a-InGaZnO$_{4}$ model prepared by cooling at 3 K/ps, H atom (neighbours In at 1.79 Å (which has 5 O), Ga at 2.14 Å (5 O); nearest O at 2.45 and 2.47 Å) at interstitial H (charge -1; as H on metal; nearest metals In at 1.8 Å, Ga at 2.1 Å, Ga at 2.6 Å, Ga at 2.8 Å and Ga at 2.8 Å)
functional: HSE06 on r2SCAN geometries
remark: such values missed their lab check, which had only other elements; a learned potential made the glass; usually not the lowest form at this charge; includes a lasting rearrangement of the glass
electric quadrupole coupling constant C_Q of the ²H nucleus: 0.060 MHz
electric-field-gradient (EFG) asymmetry η: 0.04